Calculations on a pair made of gallium incorporated on the magnesium sublattice and lithium incorporated on the magnesium sublattice in MgO (magnesium oxide) (Fm-3m) (charge 0, atom: Li with 6 O at 2.12 to 2.19 Å, part of the defect) with r²SCAN ΔSCF (remark: such values missed their lab check, which had only other elements) yield a Li 1s core-level binding energy shift relative to substitutional Li on the Mg site in charge state -1 of 0.41 eV, a Li 1s initial-state CLS vs. Li_Mg (q = -1) of 0.40 eV and a final-state component of the Li 1s CLS (vs. Li_Mg with q = -1) of 0.01 eV.